* hexagonal NbZrN<sub>2</sub>(11-20) surface (space group No. 187), t<sub>film</sub> = 6.1 Å: PET-OMat-S (machine-learned potential) surface energy σ 2.10 J/m²
* trigonal MoSTe (space group No. 164), isolated sheet, number of layers: 2: PBE+D3(BJ) electron affinity (EA) 5.00 eV
* trigonal SnHfO<sub>4</sub> (space group No. 164): PBE+D3(BJ) a-axis length 3.224 angstrom, lattice parameter c 9.195 angstrom
* 1T-HfSe<sub>2</sub> (space group No. 164), isolated sheet, number of layers: 4: LDA electron affinity (EA) 5.25 eV
* monoclinic Al<sub>4</sub>GaAs<sub>3</sub>Sb<sub>2</sub> (space group No. 8), Sn-for-Sb substitution (site 1 of 2), 1/6 substitution: PBEsol (remark: doubtful: the moment doesn't fit the electron count, so bands are partly filled on this k-mesh) computed E<sub>gap</sub> (HOMO-LUMO) 0.000 eV
* Cd2Zn3S4Se (space group Cm), neutral Cd vacancy (site 2 of 2), 30-atom cell: PBE (remark: doubtful: the moment doesn't fit the electron count, so bands are partly filled on this k-mesh) total magnetization of the cell 1.131 μ_B, largest single-site spin moment (m<sub>max</sub>) 0.154 μ_B
* TaNbAsP (space group Imm2), (010) surface, 5.1 Å film: PBE density of states within about 0.2 eV of the Fermi energy 0.967 states/eV per atom
* tetragonal Ni<sub>2</sub>RuSi<sub>6</sub>(1 0 0) surface (space group No. 139), t<sub>film</sub> = 7.8 Å: PBEsol density of states within about 0.2 eV of the Fermi energy 0.430 states/eV per atom
* monoclinic ZnMg<sub>4</sub>O<sub>5</sub> (space group No. 12): MACE-MPA-0 (machine-learned potential) (remark: without LO-TO splitting) highest optical phonon frequency at Γ 546 cm⁻¹
* tetragonal ZnCdMg<sub>2</sub>O<sub>4</sub>(1 1 0) surface (space group No. 99), t<sub>film</sub> = 6.6 Å: PBEsol surface energy σ 0.68 J/m²
* trigonal PdTeSe (space group No. 156), neutral Te on the Pd site, supercell of 27 atoms: r2SCAN density of states within about 0.4 eV of the Fermi energy 0.399 states/eV per atom
* cubic Ag<sub>3</sub>Li (space group No. 221): PET-MAD-S 1.6 (machine-learned potential) (remark: doubtful: the cell and its end members may not have kept one structure) mixing enthalpy (reference states: Li and Ag, both in space group Fm-3m) -110.1 meV/atom